PBEsol predicts that the band of the O-H stretch of weakly hydrogen-bonded OH bonded to Si (the higher in wavenumber of 2 such; one mode per cell) at the reacting site before the step In-O-H* + HfCl4 → In-O-HfCl3* + HCl (earlier: InMe3 binds at O-H and loses Me as CH4, then H2O replaces the grafted group's Me with OH, releasing CH4 (twice)) on (101) surface of α-cristobalite SiO$_{2}$ with 4.9 Q³ silanols/nm² (cell area 1.6 nm²) (remark: not checked against measurements; rough, from few k-points) has an in-plane IR intensity per cell (x + y) of 400 km/mol.